Calculated properties

GGA-PBE run on Sr2RuHfO6 (I4/m), F_O (4-fold site), 16.7% F-doped finished: net spin moment of the cell = 1 μB, largest spin moment on one atom = 0.726 μB